First-principles data

MgO, pair made of an Al substitutional on Mg and a N substitutional on O, charge +1, spin 1/2, about C2v symmetry, nucleus: Mg with 5 O at 2.05 to 2.13 Å and 1 N at 2.16 Å, 2.16 Å from the atom with the most spin, mean of 4 alike
functional: HSE06 hybrid DFT
remark: the isotropic part lacks core polarization
principal value of A(²⁵Mg) with the lowest magnitude: 0.28 MHz
intermediate-magnitude principal value of the ²⁵Mg hyperfine tensor: 0.30 MHz
²⁵Mg HFC principal component A_ii (largest in magnitude): -2.91 MHz